DFT results

When a Ge–C defect pair (Ge_Si–Cᵢ) in diamond cubic Si in Fd-3m (charge +1, spin 1/2, about Cs symmetry, nucleus: Si with 1 C at 1.85 Å, 2 Si at 2.34 Å and 1 Ge at 2.50 Å, 1.85 Å from the atom with the most spin) is calculated with PBEsol on HSE06 geometries (remark: sensitive to the k-mesh; rough, as it's sensitive to the k-mesh; the isotropic part lacks core polarization), the isotropic part of the ²⁹Si hyperfine tensor is 9.10 MHz and the anisotropic ²⁹Si hyperfine constant b (A∥ = a + 2b) is 0.60 MHz.